KAsS3 (P21), neutral missing As atom (VAs), 30-atom supercell | r²SCAN | net spin moment of the cell 1 μB | largest spin moment on one atom 0.255 μB
pyrite-type PdN2, (0 0 1) surface, thickness t = 9.7 Å | HSE06 | ionization potential 4.22 eV
Ir7Ti4Ge6 (Im-3m), neutral Ge-on-Ir antisite (GeIr) (6-fold site), 34-atom supercell | AM05 | density of states within about 0.4 eV of the Fermi level 0.796 states/eV per atom
thortveitite-type Sc2Ge2O7, Nb dopant on a Ge site (NbGe), 1 in every 6 substituted | r²SCAN | substitution energy -1.57 eV